When adsorbed C2H4 on θ-CuAl2(101) with mixed Al/Cu termination is calculated with detailed balance with unit sticking on r2SCAN+rVV10//rev-vdW-DF2 (remark: the same calculation in rev-vdW-DF2 missed its lab check on binding energies), the common logarithm of the desorption rate coefficient k_des in s⁻¹ at 200 °C is 10.3, the common logarithm of the desorption rate coefficient k_des in s⁻¹ at 300 °C is 11.4 and the common logarithm of the desorption rate coefficient k_des in s⁻¹ at 400 °C is 12.1.